Simulation summary

According to r2SCAN+U+rVV10, ilmenite-type TiSnO3 (space group R-3) has an exfoliation energy excluding the vdW contribution of 2.4 meV/Å^2.